Calculated properties

Calculations on Na2CuNiF7 (space group Imma, no. 74) with r²SCAN+U yield a mean electron mass of 2.40 electron masses. Calculations on NaAsSe3 (space group P21) with r²SCAN+rVV10 yield a mean electron mass of 0.27 electron masses. Calculations on Rb2NaUS4 (space group P2/m, no. 10) with r²SCAN+rVV10 yield a mean electron mass of 31.00 electron masses. Calculations on CuMgMn3O8 (space group Cm) with r²SCAN+U yield a mean electron mass of 5.90 electron masses. Calculations on K2Li2UTe4 (space group C2/m) with r²SCAN+rVV10 yield a mean electron mass of 5.50 electron masses. With DFT (r2SCAN), we obtain for CaBiTaO6 (space group P-31c, no. 163) a mean electron mass of 0.76 electron masses. Calculations on CsTlMnBr4 (space group P21/m) with r²SCAN+U+rVV10 yield a mean electron mass of 1.00 electron masses. With DFT (r2SCAN), we obtain for GaAl2N3 (space group Cm, no. 8) a mean electron mass of 0.28 electron masses. Calculations on Li4Y3BiSe8 (space group R-3m, no. 166) with DFT (r2SCAN) yield a mean electron mass of 0.62 electron masses. With r²SCAN+U, we obtain for CuMnSbO6 (space group P4_2nm, no. 102) a mean electron mass of 3.40 electron masses. With r²SCAN+U, we obtain for Sr2CoTaO6 (space group C2/m, no. 12) a mean electron mass of 0.71 electron masses. With r²SCAN+U, we obtain for Zn2Co3O8 (space group P63mc) a mean electron mass of 11.00 electron masses. Calculations on C8H16N6S2 (space group C2/c, no. 15) with r²SCAN+rVV10 yield a mean electron mass of 2.40 electron masses. Calculations on TlFeF3 (space group Cmmm, no. 65) with r²SCAN+U yield a mean electron mass of 0.48 electron masses. Calculations on SrCl6F2 (space group P-1, no. 2) with r²SCAN+rVV10 yield a mean electron mass of 0.52 electron masses. Calculations on SnSiO3 (space group R-3, no. 148) with r²SCAN+rVV10 yield a mean electron mass of 0.90 electron masses. With DFT (r2SCAN), we obtain for K4RhIr3S8 (space group R-3m, no. 166) a mean electron mass of 0.57 electron masses. Calculations on rock-salt CrN (space group Fm-3m) with DFT (r2SCAN) yield a mean electron mass of 0.22 electron masses. With r²SCAN+rVV10, we obtain for C14H14FeO7 (space group P21) a mean electron mass of 13.00 electron masses. Calculations on KC3O4N3 (space group C2/m, no. 12) with DFT (r2SCAN) yield a mean electron mass of 1.60 electron masses. With DFT (r2SCAN), we obtain for AgZn2AlSe4 (space group I-42m) a mean electron mass of 0.15 electron masses. Calculations on MgSnSe2 (space group R-3m, no. 166) with DFT (r2SCAN) yield a mean electron mass of 0.30 electron masses. Experimentally, Si (phase not stated) has an electron mass of 0.19 m_e (lowest value of the anisotropic mass). With DFT (r2SCAN), we obtain for Si clathrate V a mean electron mass of 0.88 electron masses. Calculations on C10H8CdN6Se2 (space group P2_1/c, no. 14) with r²SCAN+rVV10 yield a mean electron mass of 5.90 electron masses.